Crystal; System; Functional; Remark; Result
bilayer with ZrS₂ below and HfSSe above, AbC AcB stacking, HfSSe layered S-Hf-Se from the bottom; stacking listed bottom to top, anions in uppercase, layers strained to a common in-plane lattice constant; optB86b-vdW; not checked against measurements; "electrostatic potential step Δφ across the slab (vacuum above minus below) 54.6 mV; frequency of the shearing vibration between rigid layers 14.7 1/cm; interlayer breathing frequency ω_LB in the rigid-layer model 34.5 1/cm"
transfer of the cyclo-CH₂CHCHCHCHCH ligand from the Rh adatom of Rh(cyclo-CH₂CHCHCHCHCH)* to the Rh(100) surface; -; RPBE//rev-vdW-DF2; "this method puts whole depositions too far uphill; a bond is so stretched that an adsorbate may be little more than its pieces"; energy change of the surface reaction, each species adsorbed on its own -0.29 eV
gas-phase abstraction Al(CH3CH(CH3)O)(CH3)2 + CF3 → Al(CH3CH(CH3)O)(CH2)(CH3) + CHF3; -; ωB97X-D3(BJ); -; "C–H interatomic distance for the bond that reacts in the first reactant 1.10 angstrom; Mayer bond order of the first reactant's reacting carbon–hydrogen bond 0.93; atomic charge of Al in the first reactant from Hirshfeld population analysis 0.61 e; Hirshfeld (stockholder) charge on the carbon atom at the site of reaction in the first reactant -0.31 e"
wurtzite AlN with Y on 33.3% of the cation sites; (0001) film at -2% biaxial strain, one quasi-random Al32Y16N48 cell, lowest unconstrained path found for polarization reversal in 48 formula units; HSE06 on r²SCAN+rVV10 geometries; not checked against measurements; transition-state energy for polarization switching, relative to the initial polar state 20.5 meV per formula unit
OH-terminated α-cristobalite SiO₂(101) with 4.9 single Si-OH groups per nm²; band of the symmetric N-H stretch of NH2 bonded to Hf (one mode per cell) at the reacting site after the step O-HfBr3* + NH3 → O-HfBr2(NH2)* + HBr (earlier: HfBr4 binds at O-H and loses Br as HBr), cell covering 1.6 square nanometres; r²SCAN+rVV10; "not checked against measurements; the product may have lower forms"; out-of-plane IR intensity per cell 0.9 km/mol
In₂O₃ in the amorphous phase; "In atom (with a share of the trapped electrons; neighbours O at 2.22, 2.23, 2.23 and 2.33 Å; nearest metal In at 3.33 Å; 3.0 Å from the defect) at interstitial H (charge -1; as a hydroxyl; nearest metals In at 2.5 Å, In at 2.6 Å, In at 2.8 Å, In at 2.9 Å and In at 3.0 Å)"; HSE06 ΔSCF on r²SCAN geometries; "not checked against measurements; a learned potential made the glass; it may ionize in a larger cell; metals trap two of the electrons, and in HSE06 such forms are almost never as stable as charge +1; includes a lasting rearrangement of the glass; without the cell's charged background, about 0.2 eV higher per unit of positive charge"; core-electron binding energy shift ΔCEBE of In 3d from the In mean in the defect-free film -0.61 eV
a-InGaZnO₄ surface at a coverage of 6.9 OH/nm²; "band of the bend of OH bonded to Ga (mixed with the bend of OH bonded to Ga and Hf; the lower in wavenumber of 2 such; one mode per cell) at the reacting site after the step O-HfCl3* + H2O → O-HfCl2(OH)* + HCl (earlier: HfCl4 binds at O-H and loses Cl as HCl), cell covering 1.2 square nanometres"; rev-vdW-DF2; "such values missed their lab check in r2SCAN+rVV10; one small patch, and a learned potential made the glass; other bonds also changed, which the equation doesn't show; the product may have lower forms"; wave number (harmonic) 834 1/cm
reaction Hf(HN(CH3)2)(NH2)(Cp)* → Hf(NH2)(Cp)* + HN(CH3)2* on Hf/N-terminated HfN(100); -; rev-vdW-DF2; this method puts whole depositions too far uphill; energy change of the surface reaction, each species adsorbed on its own -0.76 eV
Hf-doped 2H-MoS₂ (P63/mmc) with 4.17% of Mo sites substituted (7.7×10²⁰ cm⁻³); layered bulk, neutral dopants in a periodic supercell, undoped r2SCAN+rVV10 lattice parameters, without SOC; HSE06 on r²SCAN+rVV10 geometries; not checked against measurements; "E(lowest split CBM level, doped) − E_CBM(undoped) -0.032 eV; spectral weight of the lowest level formed by splitting of the conduction band edge E_c 25 %; doping-induced shift of the second-lowest level of the split conduction band edge 0.067 eV; fraction of conduction-band-edge spectral weight in the second lowest of the split levels 69 %"
GaN; Fe–Li complex (Fe_{Ga}–Li_{Ga}), charge -2, Cs symmetry, local vibrational mode: the 7th highest of 9, in a phonon gap; DFT (r2SCAN); its lab check passed, but had no case like this; "wave number within the harmonic approximation 423 1/cm; harmonic wavenumber ν̃ of the ⁶Li-labeled defect (⁶Li replacing ⁷Li) 432 1/cm"
amorphous gallium zinc oxide with an atomic Ga:Zn ratio of 1:5; "Zn atom (bonded to 4 O; 3.70 Å from the defect) at an O vacancy with one H 2.3 Å away (charge -1; as H on metal; the missing O was bonded to 1 Ga and 3 Zn; the metals nearest to the vacant site are Zn at 1.3 Å, Ga at 1.5 Å, Zn at 2.0 Å, Zn at 2.4 Å and Zn at 3.5 Å)"; HSE06 on r²SCAN geometries; "such values missed their lab check; a learned potential made the glass; metals trap two of the electrons, and in HSE06 such forms are almost never as stable as charge +1"; ⁶⁷Zn NQCC (C_Q) 22.4 MHz
product complex of the gas-phase protolysis Ti(N(CH3)2)3Cp + N2H4 → Ti(N(CH3)2)2(NH2NH)Cp + HN(CH3)2; S = 0; ωB97X-D3(BJ); -; "scissile Ti–N bond distance 3.99 angstrom; Mayer bond order of the reaction's scissile Ti–N bond 0.03; scissile H–N bond distance 3.15 angstrom; Mayer bond order of the reaction's scissile H–N bond 0.00; distance between the Ti and N atoms that become bonded in the reaction 1.94 angstrom; Mayer bond order for the titanium–nitrogen bond established in the course of the reaction 1.44"
CO adsorbate on non-crystalline Ta₂O₅ with an areal density of 4.7 OH groups per nm²; undissociated, 0.79 molecules/nm²; r²SCAN+rVV10; "one small patch, and a learned potential made the glass; the surface is metastable, as it has a lower form"; "length of the shortest adsorbate-to-surface C-Ta bond 2.56 angstrom; largest C-O bond length change, adsorbed minus free molecule -0.003 angstrom"
the reaction SiH3N(CH3)2* → SiH2N(CH3)2* + H* on Si-terminated tetragonal WSi2(112) precovered with 6.4 Br per nm²; 1.24 nm² cell; harmonic transition-state theory on r²SCAN+rVV10//rev-vdW-DF2; "the same calculation in rev-vdW-DF2 missed its lab check on clean surfaces' barriers; the surface itself rearranges; the layer has a lower arrangement that the search missed; the layer rearranges into a higher form than its reference, and a lower one may exist; DFT didn't follow the whole path; may be too fast, as any rise to the separated fragments isn't counted"; "log10 of the forward rate coefficient in s⁻¹ at 200 °C 0.1; log10 of the forward rate coefficient in s⁻¹ at 300 °C 1.8; log10 of the forward rate coefficient in s⁻¹ at 400 °C 3.0"
gaseous Si(NMe2); name: (dimethylamido)silicon; G0W0@ωB97X-D3(BJ)//ωB97X-D3(BJ); not checked against measurements; "ionization energy of occupied level 13, counted from the highest, degenerate levels grouped 23.3 eV; ionization energy of occupied level 14, counted from the highest, degenerate levels grouped 28.2 eV"
gaseous RhCl(PF3)2; name: chlorobis(trifluorophosphine)rhodium; binary-encounter-Bethe (BEB) theory on G0W0 levels//ωB97X-D3(BJ); not checked against measurements; "peak value of the total electron ionisation cross-section Q_ion 20.9 Å²; electron energy at the ionization cross section maximum 94 eV"